First-principles data

With MACE-MPA-0 (machine-learned potential), we obtain for WNb<sub>3</sub>Si<sub>2</sub>C<sub>6</sub> (space group P3m1) an average volume per atom of 12.7 Å^3/atom.
Calculations on TiMnF<sub>6</sub> (space group R-3) with DFT (PBEsol) (remark: doubtful) yield a directionally averaged hole effective mass (harmonic mean) of 1.567 m_e.